* InGaZnO4 (amorphous, low density, 4.75 g/cm³), O atom (bonded to 2 Ga and 1 Zn; 3.02 Å from the defect) at an O vacancy (charge 0; the missing O was bonded to 2 In and 1 Ga; nearest metals Ga at 1.6 Å, In at 1.8 Å, In at 2.4 Å, Ga at 3.4 Å and In at 3.6 Å): r2SCAN (remark: such values missed their lab check; a learned potential made the glass) quadrupole coupling C_Q of ¹⁷O 5.20 MHz, field-gradient asymmetry η 0.50